First-principles data

Within BEEF-vdW, NiAs-type AlAs (uniaxially strained by +1% along [0001]) is found to have a lowest optical phonon frequency at Γ (imaginary shown as negative) of 149.9 1/cm.

Within PET-MAD-S 1.6 (machine-learned potential), Be<sub>4</sub>Hg<sub>2</sub>S<sub>3</sub>Se<sub>3</sub> [P3m1] is found to have a lowest optical phonon frequency at Γ (imaginary shown as negative) of 25.33 1/cm.